Calculated properties

* TiMnCu4Zn2 [P4/mmm]: DFT-r2SCAN average Bader volume of Ti 10.1 Å^3, average Bader volume of Mn 11.6 Å^3, average Bader volume of Cu 14.0 Å^3, average Bader volume of Zn 13.1 Å^3